Calculated properties

formula, symmetry, system, functional, remark, result
intermetallic RuCu2Al2, No. 156, -, DFT-r2SCAN, -, electronic density of states near the Fermi level (within about 0.2 eV) 0.438 states/eV per atom
intermetallic Ru3Al5, No. 35, -, WC, -, electronic density of states near the Fermi level (within about 0.2 eV) 0.307 states/eV per atom
W2NbB2, P4/mbm, -, DFT-HSE06, -, electronic density of states near the Fermi level (within about 0.2 eV) 0.380 states/eV per atom
LaNiZnGe2 (lanthanum nickel zinc germanide), No. 119, at the lattice parameters of LaPdZnGe2, DFT-HSE06, -, electronic density of states near the Fermi level (within about 0.2 eV) 0.223 states/eV per atom
intermetallic TiPtHg, No. 129, +3.6% [100]/[001] shear strain, r2SCAN+SOC, -, electronic density of states near the Fermi level (within about 0.2 eV) 0.764 states/eV per atom; elastic strain energy 2.310 meV/atom; shear stress component 1.249 GPa
LaLu2Zn, P4mm, -, HSE03+SOC, -, electronic density of states near the Fermi level (within about 0.2 eV) 0.981 states/eV per atom; mean carrier speed at the Fermi energy 2.627 10⁵ m/s
VCo, Pm-3m, on the lattice of VRu, r2SCAN+SOC, -, electronic density of states near the Fermi level (within about 0.2 eV) 0.514 states/eV per atom; highest spin moment of any atom 1.651 Bohr magnetons; maximum on-site orbital magnetic moment (absolute value) 0.050 Bohr magnetons
MgLa3N, Pm-3m, -, DFT-HSE06, "doubtful: the average over energy may be far from the value at the Fermi level itself, and can even change the other way", electronic density of states near the Fermi level (within about 0.2 eV) 0.732 states/eV per atom